{"compound": "elementary step RuH2(PF3)* + * → RuH2* + PF3* on Ru(0001)", "method": "rev-vdW-DF2", "remark": "this method puts whole depositions too far uphill", "reaction energy at infinite separation of the adsorbed species [eV]": -0.40}
{"compound": "Mo(110) with 8.0 F per nm² on its terrace", "system": "etch step *MoF4 + *F → MoF5(g) (the Mo is an adatom, and takes F from the terrace), 1.12 nm² cell", "method": "r2SCAN+rVV10", "remark": "not checked against measurements", "reaction energy to the adsorbed product in its most stable configuration found [eV]": 0.51}